Calculations on a C atom (in C4H12NO3Si; bonded to 2 H, N and C; one of 2 alike) of the adsorbed product of the step O-SiH2(NEt2)* + O3 → O-SiH(NEt2)(OOOH)* (earlier: SiH2(NEt2)2 binds at O-H and loses NEt2 as HNEt2) on α-cristobalite SiO2(101) with 4.9 single silanols per nm² (coverage 0.61 per nm²) with HSE06 ΔSCF on r2SCAN+rVV10 geometries (remark: its lab check passed, but had no case like this; the product may have lower forms) yield an E_B(C 1s) (adsorbate-free surface E_vac = 0, calibrated to one experimental line) of 291.21 eV.